Q: What does RPBE//r2SCAN+rVV10 give for the reaction O-Mn(EtCp)* + NH3 → O-Mn(NH2)* + EtCpH (co-reactant's ligand exchange; following O-H* + Mn(EtCp)2 → O-Mn(EtCp)* + EtCpH; the grafted Mn is bonded to one O and one OH of the surface) on SiO2(101) surface (α-cristobalite) bearing 4.9 OH/nm² as single silanols (1.63 nm² supercell) (remark: not checked against measurements; other bonds change too)?
A: The reaction energy (from the separated reactants to the separated products) is -0.63 eV, the reaction energy (from the separated reactants to the adsorbed products, before desorption) is -0.70 eV and the desorption energy of the gaseous product is 0.07 eV.

Q: What does optB88-vdW//rev-vdW-DF2 give for dissociation of adsorbed CH2 into CH* and H* on Al-terminated NiAl(100) (remark: not checked against measurements)?
A: The reaction energy (each species adsorbed separately) is 0.02 eV.

Task: estimate the RPBE//rev-vdW-DF2 result for the reaction CCHCHCHCO* → CCHCHCHC* + O* on Ir(100) (remark: not checked against measurements).
Answer: reaction energy (each species adsorbed separately) 0.14 eV

Task: estimate the RPBE//r2SCAN+rVV10 result for the reaction GaCl3(g) → GaCl2* + Cl* (dissociative adsorption; GaCl2 goes to the Al atom and Cl to the N atom) at two bonded surface atoms (bare Al and bare N) on bare AlN (11-20) surface (cell area 1.07 nm²) (remark: not checked against measurements; other bonds change too).
Answer: reaction energy (from the separated reactants to the product) 0.24 eV

Task: estimate the RPBE//rev-vdW-DF2 result for CHCHC* → CHC* + CH* on Al-terminated Ni2Al3(10-11) (remark: not checked against measurements).
Answer: reaction energy (each species adsorbed separately) -0.22 eV

Q: What does rev-vdW-DF2 give for the reaction NH2* → NH* + H* on Rh(100) (remark: not checked against measurements)?
A: The reaction energy (each species adsorbed separately) is -0.17 eV.

Q: What does r2SCAN+rVV10//rev-vdW-DF2 give for the reaction Si2H6* → 2 SiH3* on Co/Si-terminated CoSi(100) precovered with 0.6 iPr-dad per nm² (1.56 nm² cell, iPr-dad: 1,4-diisopropyl-1,4-diazabutadiene) (remark: not checked against measurements; it may split as it lands; the energy of spin polarization is rev-vdW-DF2's; the slab's lower magnetic state isn't used)?
A: The reaction energy (each species adsorbed separately) is -0.65 eV.

Q: What does optB88-vdW//rev-vdW-DF2 give for decomposition of adsorbed Mo(CH2CHCHCH2)2(CH2CHCHCH) to adsorbed Mo(CH2CHCHCH2)2 and adsorbed CH2CHCHCH on the Mo(110) surface (remark: this method puts whole depositions too far uphill)?
A: The reaction energy (each species adsorbed separately) is 0.14 eV.

Q: What does rev-vdW-DF2 give for the reaction Hf(N(CH3)2)(NH2)(Cp)* → Hf(N(CH3)2)Cp(NH)* + H* on Hf/N-terminated HfN(100) (remark: this method puts whole depositions too far uphill)?
A: The reaction energy (each species adsorbed separately) is -0.53 eV.

Q: What does optB88-vdW//rev-vdW-DF2 give for the reaction CH2CHCH2* → CH2CHCH* + H* on Al/Cu-terminated θ-CuAl2(101) (remark: not checked against measurements; the surface itself rearranges)?
A: The reaction energy (each species adsorbed separately) is 0.21 eV.

Q: What does rev-vdW-DF2//r2SCAN+rVV10 give for the etch step (*Si)2GeCl2 → the surface without it + GeCl2(g) (GeCl2 leaving; once the site has reacted with 1 HCl) on Cl/Si0.5Ge0.5(100)-(2×1) at a coverage of one Cl on each dimer atom (at the Ge that starts bonded to Cl at 2.17, Cl at 2.19, Si at 2.41 and Si at 2.43 Å, whose 2.43 Å bond breaks, whose 2.41 Å bond breaks, 1.22 nm² cell) (remark: not checked against measurements; includes the strain of a crowded layer; one random arrangement of the alloy)?
A: The reaction energy (to the adsorbed products, before desorption) is 1.03 eV.

Task: estimate the RPBE//rev-vdW-DF2 result for Ta(NH2)I5_ads → Ta(HI)(NH)I4_ads on TaN(10-11) (ε phase, N surface termination) (remark: this method puts whole depositions too far uphill).
Answer: reaction energy (each species adsorbed separately) 1.45 eV

Task: estimate the rev-vdW-DF2 result for the formation of HCOO* and H* from HCOOH* on the Ru(10-15) slab with Cp preadsorbed at a surface density of 1.8 nm⁻² (supercell area of 1.69 nm²) (remark: not checked against measurements).
Answer: reaction energy (each species adsorbed separately) -1.54 eV

Q: What does r2SCAN+rVV10 give for the reaction Si-Si + H2 → Si-H + H-Si of one molecule with one Si-Si bond in amorphous SiOₓ with x = 1.5 (modelled as Si44O66) (at one 2.36 Å bond picked for a low transition state, with the attacked Si bonded to 2 O and 2 Si, and the leaving Si to 2 O and 2 Si at angles of 97°, 115° and 117° to the bond) (remark: this method missed its lab check on reaction energies; the glass is a bond-switching model)?
A: The reaction energy (from the free gas and the empty glass, negative if favourable) is 0.55 eV.

Q: What does RPBE//rev-vdW-DF2 give for the reaction Zr(MeCp)* + H* → Zr* + MeCpH* on Al-terminated D023-ZrAl3(110) (MeCpH: 1-methylcyclopentadiene) (remark: this method puts whole depositions too far uphill)?
A: The reaction energy (each species adsorbed separately) is 2.33 eV.

Q: What does r2SCAN+rVV10 give for the reaction Ge-Se + HF → Ge-F + H-Se of one molecule with one Ge-Se bond in glassy GeSe (minimum encountered when sampling such bonds) (remark: this method missed its lab check on reaction energies; a learned potential made the glass)?
A: The reaction energy (from the free gas and the empty glass, negative if favourable) is -0.28 eV.

Q: What does rev-vdW-DF2 give for hydrogen transfer from adsorbed CH3CHCHC to the Si-terminated HfSi(210) surface (b < c < a setting) to form adsorbed CH2CHCHC (remark: not checked against measurements)?
A: The reaction energy (each species adsorbed separately) is 0.27 eV.

Task: estimate the r2SCAN+rVV10//rev-vdW-DF2 result for Al/Ru-terminated RuAl(110): Al(Me-amd)Cl2* -> AlCl2* + Me-amd* (Me-amd: N,N'-dimethylacetamidinate) (remark: this method puts whole depositions too far uphill; the slab's lower magnetic state isn't used).
Answer: reaction energy (each species adsorbed separately) 0.25 eV

Q: What does rev-vdW-DF2//r2SCAN+rVV10 give for the etch step (*Ge)2GeF2 → the surface without it + GeF2(g) (GeF2 leaving; once the site has reacted with 1 HF) on Ge(111), with one H on each top Ge atom (1.25 nm² cell) (remark: r2SCAN+rVV10 missed its lab check on desorption)?
A: The reaction energy (to the separated products) is 1.44 eV.

Task: estimate the r2SCAN+rVV10 result for the reaction Si-CH3 + HBr → Si-Br + CH4 of one molecule with one Si-CH3 bond in porous OSG (SiCOH) with CH3/Si = 2/3 (Si27C18O45H54 cell) (one typical bond, r = 1.84 Å, θ(Si–C–X) = 110°/111°/112°, nearest neighbors of attacked Si: 3 O and 1 C, of leaving C: 3 H and 1 Si) (remark: this method missed its lab check on reaction energies; the glass is a bond-switching model).
Answer: reaction energy (from the free gas and the empty glass, with the by-product removed to the gas, negative if favourable) -1.03 eV

Q: What does optB88-vdW//rev-vdW-DF2 give for the dissociation of adsorbed SiH4 into adsorbed SiH3 and H on Si/Ti-terminated C54 TiSi2(131) (a < b < c setting) (remark: not checked against measurements)?
A: The reaction energy (each species adsorbed separately) is -0.52 eV.

Q: What does rev-vdW-DF2//r2SCAN+rVV10 give for the etch step (*N)2SiF2 + HF(g) + HF(g) → (*N)SiF3 + *NH + HF(g) (HF breaking the Si-N back bond, with a second HF as the proton's relay; once the site has reacted with 1 HF; the site also has a dative bond to *NH2) on F/NH-terminated β-Si3N4(0001) (6.0 F/nm², 6.0 NH/nm²) (cell area 1.50 nm²) (remark: not checked against measurements; other bonds change too)?
A: The reaction energy (from the separated reactants to the separated products) is -1.45 eV, the reaction energy (from the separated reactants to the separated products, at the best site found) is -1.49 eV, the reaction energy (from the separated reactants to the adsorbed products, before desorption) is -1.79 eV and the desorption energy of the gaseous product is 0.33 eV.

Task: estimate the r2SCAN on r2SCAN+rVV10 geometries result for the reaction In-O + HCl → In-Cl + H-O of one molecule with one In-O bond in glassy In2O3 (on average for 2 bonds taken as representative) (remark: the same calculation in r2SCAN+rVV10 missed its lab check on reaction energies; a learned potential made the glass; the search is unsure in glasses with a metal; at some sites it includes a lasting rearrangement of the glass).
Answer: reaction energy (from the free gas and the empty glass, negative if favourable) 1.53 eV

Task: estimate the PBE0-D3(BJ) on r2SCAN+rVV10 geometries result for the reaction Hf-O + HBr → Hf-Br + H-O of one molecule with one Hf-O bond in glassy HfSiO4 (representative scissile bond of 2.02 Å, attacked Hf center 6-fold coordinated by O, departing O 3-fold by Hf, angled 113° and 147° from that bond) (remark: the same calculation in r2SCAN+rVV10 missed its lab check on reaction energies; a learned potential made the glass; other bonds change too; the search is unsure in glasses with a metal; the molecule splits at another bond first; the attacked bond doesn't fully break).
Answer: reaction energy (from the free gas and the empty glass, negative if favourable) 0.71 eV